TASK run on NaMnAs [P4/nmm, tetragonal], -1.2% biaxial strain parallel to (110) finished: magnetization M = 0.0 μB per atom
optB88-vdW run on vacancy-ordered double perovskite Rb2SnCl6 [Fm-3m, cubic] (remark: doubtful) finished: hole conductivity effective mass (directional harmonic mean) = 1.447 m₀